| formula | space group | system | functional | remark | result |
|---|---|---|---|---|---|
| SrB₂Se₆ | Cmc2₁, orthorhombic | - | r2SCAN and r2SCAN+rVV10 | - | wavenumber of the highest-lying longitudinal polar phonon 670 cm^-1 |
| LaCuSi | P6₃/mmc, hexagonal | - | r2SCAN meta-GGA | - | ωp 2.4 eV; root-mean-square Fermi velocity 0.40 ×10⁶ m/s; logarithmic average phonon frequency ω_log 14 meV; ħω̄_2 19 meV; λ⟨(ħω)²⟩ 85 meV²; phonon energy at which the cumulative electron-phonon coupling λ(ω) reaches half its total 15 meV |
| Cu₃Ag | Pmma, orthorhombic | - | r2SCAN meta-GGA | - | electron-phonon coupling strength 0.15; partial λ of the lowest three phonon branches relative to λ_tot 22 %; superconducting Tc 0.00 K; superconducting Tc from anisotropic theory 0.00 K; renormalized Sommerfeld coefficient γ0(1 + λep) 3.0 mJ/(K² mol of formula units); density of states at the Fermi level for both spins 0.28 per eV per atom |
| Fr₂CaH₄ | I4/mmm, tetragonal | at 300 K | r2SCAN meta-GGA | - | frequency below which phonons contribute 50% of κL in 100 nm grains 36 cm^-1; frequency below which phonons contribute 90% of κL in 100 nm grains 170 cm^-1 |
| Gd₄Zr₃O₁₂ | P1̄, triclinic | - | r2SCAN meta-GGA | - | mean Gd on-site force constant 234 N/m; mean Zr on-site force constant 337 N/m; mean O on-site force constant 179 N/m |
| Cu₂MgSiTe₃S | Cm, monoclinic | at 300 K | r2SCAN+rVV10 | - | frequency below which phonons contribute 50% of κL in 100 nm grains 42 cm^-1; frequency below which phonons contribute 90% of κL in 100 nm grains 90 cm^-1 |
| BeZnSi₂As₄ | I4̄, tetragonal | at 300 K | r2SCAN meta-GGA | - | κph ∥ a 40 W/m-K; κ_lat (b axis) 40 W/m-K; c-axis lattice thermal conductivity 36 W/m-K |
| huntite-type NdFe₃(BO₃)₄ | - | - | r2SCAN+U | - | √⟨u_c²⟩ of O at 298 K 0.105 Å; rms displacement of O perpendicular to c at 298 K 0.086 Å |
| hcp Ag | - | - | r2SCAN meta-GGA | - | ∂Pa/∂T at constant strain at 300 K 6.1 MPa/K; ∂Pb/∂T at constant strain at 300 K 6.1 MPa/K; temperature derivative of thermal pressure in the c direction at 300 K 6.0 MPa/K |
| Cs₂PdI₂Br₄ | I4/mmm, tetragonal | electrons in the conduction band | HSE06 with spin–orbit coupling | - | thermopower at 900 K for a doping level of 1e+18 cm⁻³ -604 uV/K; thermopower at 900 K for a doping level of 1e+19 cm⁻³ -422 uV/K; thermopower at 900 K for a doping level of 1e+20 cm⁻³ -234 uV/K; thermopower at 900 K for a doping level of 1e+21 cm⁻³ -65 uV/K |
| defect chalcopyrite HgGa₂S₄ | I4̄, tetragonal | - | r2SCAN meta-GGA | signs depend on the cell's orientation | piezoelectric stress coefficient e14 0.30 C/m2; piezoelectric stress coefficient e15 -0.21 C/m2; piezoelectric stress coefficient e31 -0.13 C/m2; piezoelectric stress coefficient e36 0.25 C/m2 |
| BaZn₂(PO₄)₂ | P2₁/c, monoclinic | - | r2SCAN meta-GGA | - | constant-volume specific heat capacity at 298 K 0.486 J/(g K) |
| paracelsian (BaAl₂Si₂O₈) | - | electrons in the conduction band | HSE06 with spin–orbit coupling | - | maximum S²σ/τ at 300 K 2.9 ×10¹⁰ W/(m K² s); maximum S²σ/τ at 600 K 7.9 ×10¹⁰ W/(m K² s); maximum S²σ/τ at 900 K 15 ×10¹⁰ W/(m K² s) |
| LaSiF₇ | P2₁/m, monoclinic | - | r2SCAN meta-GGA | - | strongest IR peak position 739 cm^-1; IR intensity of the most intense mode 901 km/mol; combined IR intensity of all vibrational modes 3700 km/mol; wavenumber of the highest-lying longitudinal polar phonon 862 cm^-1 |
| CuFeAlO₄ | P4₁22, tetragonal | - | r2SCAN+U | - | one-dimensional rms displacement of Cu atoms at 298 K 0.101 Å; one-dimensional rms displacement of Fe atoms at 298 K 0.069 Å; one-dimensional rms displacement of Al atoms at 298 K 0.064 Å; one-dimensional rms displacement of O atoms at 298 K 0.069 Å |
| SrLu2O4 | Pnma | holes | r2SCAN with spin–orbit coupling | - | thermopower at 600 K for a doping level of 1e+18 cm⁻³ 753 uV/K; thermopower at 600 K for a doping level of 1e+19 cm⁻³ 555 uV/K; thermopower at 600 K for a doping level of 1e+20 cm⁻³ 358 uV/K; thermopower at 600 K for a doping level of 1e+21 cm⁻³ 173 uV/K |
| Y₃BiO₇ | P1̄, triclinic | electrons in the conduction band | HSE06 with spin–orbit coupling | - | maximum S²σ/τ at 300 K 3.3 ×10¹⁰ W/(m K² s); maximum S²σ/τ at 600 K 8.3 ×10¹⁰ W/(m K² s); maximum S²σ/τ at 900 K 12 ×10¹⁰ W/(m K² s) |
| LaAl₄ | I4/mmm, tetragonal | - | r2SCAN meta-GGA | - | electron-phonon coupling strength 0.53; partial λ of the lowest three phonon branches relative to λ_tot 43 %; superconducting Tc 1.4 K; superconducting Tc from anisotropic theory 1.4 K; superconducting transition temperature from the McMillan formula 1.6 K; Allen-Dynes superconducting critical temperature 1.7 K |
| MgB₄O₇ | Cmcm, orthorhombic | - | r2SCAN meta-GGA | - | one-dimensional rms displacement of Mg atoms at 0 K 0.049 Å; one-dimensional rms displacement of B atoms at 0 K 0.048 Å; one-dimensional rms displacement of O atoms at 0 K 0.047 Å |
| Ge₄SeS₃ | P1̄, triclinic | - | r2SCAN with spin–orbit coupling | The undoped crystal's own electrons and holes change the coefficient by 10 μV/K or more up to 10¹⁸ per cm³ at 900 K, and the second set's often at heavier doping and lower temperature too. Those values hang on the gap, and on giving electrons and holes the same relaxation time. r2SCAN usually makes a gap too narrow. HSE06 gives these bands a gap of 1.60 eV | intrinsic S at T = 600 K (DOS scattering model) -469 uV/K; intrinsic S at T = 900 K (DOS scattering model) -311 uV/K |
| Ba₅Nb₄O₁₅ | P3̄m1, trigonal | - | r2SCAN meta-GGA | - | high-frequency relative permittivity 4.64; ionic permittivity 68.7; refractive index n 2.15; Δn 0.131; reflectivity below the band gap 0.134; αe 45.2 Å³ per formula unit |
| Na4BiPu3S8 | R-3m | - | r2SCAN meta-GGA | - | mean Na on-site force constant 28 N/m; mean Bi on-site force constant 95 N/m; mean Pu on-site force constant 140 N/m; mean S on-site force constant 83 N/m |
| orthorhombic Dy₂TiO₅ | - | - | r2SCAN meta-GGA | - | wavenumber of the highest-lying longitudinal polar phonon 885 cm^-1 |
| SrAlIO₆ | P3̄1c, trigonal | at 600 K | r2SCAN meta-GGA | - | single-grain lattice thermal conductivity κl (a axis, 100 nm grain) 4.2 W/m-K; lattice thermal conductivity κL of an individual 100 nm crystallite along the b axis 4.2 W/m-K; intragrain lattice thermal conductivity along c for a grain size of 100 nm 2.0 W/m-K |
| SrSi₂O₅ | Cmce, orthorhombic | Sr 3d core-level photoemission, reference: strontium, in space group 225 | r2SCAN meta-GGA | - | binding energy below the valence band edge 131.91 eV; core-level shift -2.29 eV; initial-state contribution to the binding energy shift -4.27 eV; final-state contribution to the core-level shift 1.99 eV |
| MgCdSeS | R3m, rhombohedral | - | r2SCAN and r2SCAN+rVV10 | - | high-frequency relative permittivity 4.93; ionic permittivity 2.87; refractive index n 2.22; Δn 0.032; reflectivity below the band gap 0.144; αe 13.8 Å³ per formula unit |
| Rh₂Se₃ | Pbcn, orthorhombic | - | r2SCAN with spin–orbit coupling | The undoped crystal's own electrons and holes change the coefficient by 10 μV/K or more up to 10²⁰ per cm³ at 300 K, up to 10²⁰ at 600 K and up to 10²¹ at 900 K, and the second set's often at heavier doping and lower temperature too. Those values, of which some even have their sign reversed, hang on the overlap, and on giving electrons and holes the same relaxation time. r2SCAN can close a real gap. HSE06 gives these bands a gap of 0.20 eV | intrinsic S at T = 300 K (DOS scattering model) -2 uV/K; intrinsic S at T = 600 K (DOS scattering model) 7 uV/K; intrinsic S at T = 900 K (DOS scattering model) 13 uV/K |
| AlPSe2S2 | P222 | - | r2SCAN meta-GGA | - | Kurtz–Perry effective second-harmonic generation coefficient dKP 1.71 pm/V; max. d_SHG (all polarizations parallel) 2.33 pm/V; Miller δ 0.048 pm/V |
| Cs₂NaInF₆ | Fm3̄m, cubic | - | r2SCAN meta-GGA | - | wavenumber of the highest-lying longitudinal polar phonon 465 cm^-1 |
| Ba3Bi2MgO9 | P-3m1 | electrons | r2SCAN with spin–orbit coupling | The undoped crystal's own electrons and holes change the coefficient by 10 μV/K or more up to 10¹⁹ per cm³ at 300 K, up to 10¹⁹ at 600 K and up to 10²⁰ at 900 K, and the second set's often at heavier doping and lower temperature too. Those values hang on the overlap, and on giving electrons and holes the same relaxation time. r2SCAN can close a real gap. HSE06 gives these bands a gap of 0.74 eV | thermopower at 300 K for a doping level of 1e+18 cm⁻³ -26 uV/K; thermopower at 300 K for a doping level of 1e+19 cm⁻³ -37 uV/K; thermopower at 300 K for a doping level of 1e+20 cm⁻³ -28 uV/K |
| KPF₆ | R3̄, rhombohedral | - | r2SCAN meta-GGA | without LO-TO splitting | highest-frequency Γ mode without LO–TO splitting 806 cm^-1 |
| Mg₂ZnTe₃ | Cc, monoclinic | - | r2SCAN meta-GGA | signs depend on the cell's orientation | second-order NLO tensor element d33 -23.4 pm/V; second-order NLO tensor element d12 -15.6 pm/V; second-order NLO tensor element d11 15.5 pm/V; second-order NLO tensor element d32 11.4 pm/V; second-order NLO tensor element d31 10.6 pm/V; second-order NLO tensor element d13 -0.18 pm/V |